First-principles data

cubic Lu2O12Si3Sr3 in Ia-3d by r2SCAN -> total magnetic moment per atom 0.00 μB/atom
monoclinic Al4Cu4S7Te in Pm by r2SCAN -> r2SCAN-calculated ε_inf 6.34
tetragonal F4KNOTh2 (001) in I-4m2 by r2SCAN+rVV10 -> specific surface energy 0.64 J/m^2
trigonal B8Ba24CuO24Sb7 in P-3m1 by HSEsol -> calculated band gap 0.00 eV
monoclinic Ga2InNa3O6 (10-1) in C2/m by r2SCAN+rVV10 -> specific surface energy 0.89 J/m^2
orthorhombic Cu5Sn4 (011) in Imm2, slab: large by r2SCAN -> H adsorption energy (r2SCAN) -0.15 eV, CO adsorption energy (r2SCAN) -1.26 eV, difference in adsorption energy (H minus CO) at the r2SCAN level 1.11 eV
tetragonal Ru3SrTa2 in P4/mmm by r2SCAN -> ΔEf -0.22 eV atom⁻¹
monoclinic Bi3Mn4Ni in P2/m by r2SCAN -> maximum local magnetic moment 3.86 Bohr magnetons, saturation magnetization 1.00 T, absolute value of the spin polarization at EF 15 %, energetic preference for ferromagnetism over the lowest-lying alternative ordering 4 meV per magnetic atom